Computed values

Task: estimate the r2SCAN+SOC result for a neutral Pd vacancy (12-fold site) in La2Pd5Ge2 (P4/mmm) (36-atom cell, from the pure elements) (remark: doubtful: it includes the strain energy of another functional's geometry).
Answer: defect formation energy 1.04 eV

Task: estimate the revTPSS result for a neutral interstitial H atom in NaGeP (#186) (24-atom cell, from the pure elements) (remark: doubtful: it includes the strain energy of another functional's geometry).
Answer: defect formation energy 0.87 eV

Task: estimate the PBEsol result for a neutral vacant N site in Sc9Al3N2 (#164) (28-atom cell, from the pure elements).
Answer: defect formation energy 4.79 eV

Q: What does PBEsol give for a neutral Ba self-interstitial in Na16Ba6N (#229) (46-atom cell, from the pure elements) (remark: doubtful: a label or description may not fit the structure that was computed)?
A: The defect formation energy is 0.93 eV.

Q: What does r2SCAN+D3(BJ)-ATM give for a neutral vacant Br site in TaCl3Br (#71) (30-atom cell, from the pure elements) (remark: doubtful: it includes the strain energy of another functional's geometry)?
A: The defect formation energy is 3.93 eV.

Q: What does WC give for a neutral Mg-on-Ba antisite in BaMgSi (#62) (24-atom cell, from the pure elements) (remark: doubtful: it includes the strain energy of another functional's geometry)?
A: The defect formation energy is 1.53 eV.

Task: estimate the r2SCAN result for a neutral Cu vacancy (next to 2 Cu, 3 In and 4 Sn) in Cu4In3Sn (Pmm2) (32-atom cell, from the pure elements).
Answer: defect formation energy 0.35 eV

Task: estimate the MACE-MPA-0 (machine-learned potential) result for a neutral Ni-on-Mo antisite in MoNi2Si2 (#127) (30-atom cell, from the pure elements).
Answer: defect formation energy 0.09 eV

Q: What does PBEsol give for a neutral vacant Sn site in SnGe7 (#44) (32-atom cell, Ge-rich)?
A: The defect formation energy is 2.39 eV.

Experiment gives Mg (hcp, P63/mmc) a vacancy formation energy of 0.89 eV.
Q: What does EAM (force field) give for a neutral Mg vacancy in hcp Mg (P63/mmc) (36-atom cell, from the pure elements)?
A: The defect formation energy is 0.65 eV.

Task: estimate the LDA result for a neutral vacant Zn site (site 2 of 2) in Hg3Zn2Se5 (#8) (30-atom cell, from the pure elements) (remark: doubtful: it includes the strain energy of another functional's geometry).
Answer: defect formation energy 2.93 eV

Q: What does mBEEF give for a neutral interstitial O atom in InGaAsSb (#17) (32-atom cell, from the pure elements) (remark: doubtful: it includes the strain energy of another functional's geometry)?
A: The defect formation energy is -1.74 eV.

Q: What does PET-MAD-S 1.6 (machine-learned potential) give for a neutral vacant Cd site (site 2 of 3) in Rb2Cd5As4 (#63) (44-atom cell, from the pure elements)?
A: The defect formation energy is 1.11 eV.

Task: estimate the r2SCAN result for a neutral S self-interstitial in LaAuS2 (#51) (32-atom cell, from the pure elements).
Answer: defect formation energy 0.60 eV

Task: estimate the PBEsol result for a neutral Au-on-Cu antisite (site 1 of 5) in AuCu5Sn3Bi3 (#156) (36-atom cell, from the pure elements).
Answer: defect formation energy -0.29 eV

Task: estimate the PBEsol result for a neutral Ag interstitial in Ba2MgAg2 (P4/mbm) (30-atom cell, from the pure elements).
Answer: defect formation energy 0.40 eV

Task: estimate the SevenNet-0+D3(BJ) (machine-learned potential) result for a neutral vacant Ba site in Ba2CN2Br2 (#12) (28-atom cell, from the pure elements).
Answer: defect formation energy 6.70 eV

Task: estimate the r2SCAN+rVV10 result for a neutral Ga-on-In antisite (site 6 of 7) in In7GaSe6S2 (#1) (32-atom cell, from the pure elements) (remark: doubtful: it includes the strain energy of another functional's geometry).
Answer: defect formation energy 0.12 eV

Q: What does PBEsol+D3(BJ) give for a neutral Cd vacancy (site 2 of 2) in Cd2SnGeAs4 (I-4) (32-atom cell, from the pure elements) (remark: doubtful: it includes the strain energy of another functional's geometry)?
A: The defect formation energy is 2.23 eV.

Q: What does SevenNet-0 (machine-learned potential) give for a neutral Mg-on-In antisite (site 1 of 2) in MgIn2HfO6 (#146) (40-atom cell, from the pure elements)?
A: The defect formation energy is -1.15 eV.

Q: What does HSE06 give for a neutral vacant Mo site (site 5 of 7) in W2Mo13 (#2) (30-atom cell, Mo-rich) (remark: doubtful: it includes the strain energy of another functional's geometry)?
A: The defect formation energy is 3.90 eV.

Q: What does PET-OMat-S (machine-learned potential) give for a neutral vacant Sn site (site 3 of 3) in Sn3Ge5 (#8) (32-atom cell, Ge-rich)?
A: The defect formation energy is 2.24 eV.

Q: What does PBEsol give for a neutral vacant N site (site 1 of 4) in Ga3B5N4As4 (#8) (32-atom cell, from the pure elements) (remark: doubtful)?
A: The defect formation energy is 2.09 eV.

Task: estimate the PBEsol result for a neutral Se-on-S antisite in Li4SSe (#123) (48-atom cell, from the pure elements).
Answer: defect formation energy 0.30 eV

Task: estimate the HSE06 result for a neutral H interstitial in Mg3GaSn4 (Pmmm) (32-atom cell, from the pure elements) (remark: doubtful: it includes the strain energy of another functional's geometry).
Answer: defect formation energy 0.70 eV

Q: What does vdW-DF2 give for a neutral Pt vacancy (7-fold site) in Sr2CaPt8Pd (C2/m) (36-atom cell, from the pure elements) (remark: doubtful: it includes the strain energy of another functional's geometry)?
A: The defect formation energy is 0.65 eV.

Task: estimate the HSE06 result for a neutral vacant W site (site 3 of 3) in NbW6Mo (#123) (32-atom cell, from the pure elements) (remark: doubtful: it includes the strain energy of another functional's geometry).
Answer: defect formation energy 4.45 eV

Q: What does MACE-MPA-0 (machine-learned potential) give for a neutral Ta vacancy in TaSnS2Se2 (P-3m1) (24-atom cell, from the pure elements) (remark: doubtful: it includes the strain energy of another functional's geometry)?
A: The defect formation energy is 2.71 eV.

Q: What does HSE06 give for a neutral vacant Si site (site 1 of 8) in SiGe (#160) (48-atom cell, Si-rich) (remark: doubtful: it includes the strain energy of another functional's geometry)?
A: The defect formation energy is 3.06 eV.

Task: estimate the r2SCAN result for a neutral Ge-on-Rh antisite (5-fold site) in Rh5Ge7 (#107) (36-atom cell, Ge-rich).
Answer: defect formation energy 2.16 eV

Q: What does PET-MAD-S 1.6 (machine-learned potential) give for a neutral Au-on-Ag antisite (site 1 of 2) in Au12Ag3Ga (#123) (32-atom cell, from the pure elements)?
A: The defect formation energy is 0.13 eV.

Task: estimate the PET-OMAD-S (machine-learned potential) result for a neutral Au-on-Nb antisite (next to 14 Nb) in Nb5Au2 (#139) (35-atom cell, Au-rich).
Answer: defect formation energy 0.08 eV